Calculated properties

We ran DFT (r2SCAN) on Co substituting for Cr in CuAlCr4S8 (I-4m2) (1 in 8) and found that its total magnetic moment per cell is 21 μB and its largest atomic spin magnetic moment is 2.765 μB.